Computed values

optPBE-vdW predicts that tetragonal AlPd5Y [P4/mmm, no. 123] has a near-Fermi-level density of states (DOS, window half-width ≈ 0.4 eV) of 0.391 states/eV per atom.
DFT-PBEsol gives Na substituting for Sr in Sr2MgAg3Bi4 [C222] (1 in 6) a near-Fermi-level density of states (DOS, window half-width ≈ 0.4 eV) of 0.177 states/eV per atom.
r2SCAN+SOC gives rhombohedral Ag6Pd7 [R-3m, no. 166] a near-Fermi-level density of states (DOS, window half-width ≈ 0.4 eV) of 0.572 states/eV per atom.
DFT-HSE06 gives neutral V_Cu (12-fold site) in hexagonal Cu5Mg [P6/mmm, no. 191] (36-atom supercell) a near-Fermi-level density of states (DOS, window half-width ≈ 0.4 eV) of 0.270 states/eV per atom.
rVV10 gives hexagonal GaTe [P63/mmc, no. 194] a near-Fermi-level density of states (DOS, window half-width ≈ 0.4 eV) of 0.044 states/eV per atom.
DFT-r2SCAN predicts that In substituting for Sc (site 1 of 2) in Sc3SiS2 [C2/m] (1 in 15) has a near-Fermi-level density of states (DOS, window half-width ≈ 0.4 eV) of 0.341 states/eV per atom.
DFT-r2SCAN predicts that rhombohedral Np2NSb [R-3m, no. 166] has a near-Fermi-level density of states (DOS, window half-width ≈ 0.4 eV) of 1.175 states/eV per atom, a near-E_F spin polarization of 54.82 % and a largest local magnetic moment (spin contribution) of 3.587 μ_B.
r2SCAN+rVV10 predicts that orthorhombic Al4Ni2MoTi [Pmm2, no. 25] has a near-Fermi-level density of states (DOS, window half-width ≈ 0.4 eV) of 0.623 states/eV per atom.
DFT-HSE06 gives HfWAg [P4/nmm] a near-Fermi-level density of states (DOS, window half-width ≈ 0.4 eV) of 0.360 states/eV per atom.
DFT-r2SCAN predicts that neutral V_C (next to 5 Hf and 1 Ta) in triclinic Ta2Hf5C7 [P-1, no. 2] (28-atom supercell) has a near-Fermi-level density of states (DOS, window half-width ≈ 0.4 eV) of 0.211 states/eV per atom.
DFT-PBEsol gives orthorhombic Co17Sb [Amm2, no. 38] (two dopants in close proximity) a near-Fermi-level density of states (DOS, window half-width ≈ 0.4 eV) of 0.994 states/eV per atom, a near-E_F spin polarization of -44.04 %, a total spin moment m_s of the cell of 50.56 μ_B, a largest local magnetic moment (spin contribution) of 1.680 μ_B and an E(pair) − E(isolated defects) of 0.787 eV.
DFT-PBEsol predicts that Mg substituting for In in Ag5In [R32] (1 in 4) (remark: doubtful) has a near-Fermi-level density of states (DOS, window half-width ≈ 0.4 eV) of 0.256 states/eV per atom.